DFT results

- Ba8Sb4H2O (space group I4/mmm), (101) surface, ending in half a plane of BaO over Ba: r2SCAN+rVV10 occupied surface-state energy relative to the VBM 0.19 eV, direction-averaged surface stress (tensile positive) 0.2 N/m
- Sr2SmSbO6 (space group P21/c), (10-1) surface, ending in O over O and O: DFT (r2SCAN) (remark: 4f levels left out) occupied surface-state energy relative to the VBM 0.46 eV, lowest empty surface level below the bottom of the conduction band 1.21 eV, direction-averaged surface stress (tensile positive) 1.5 N/m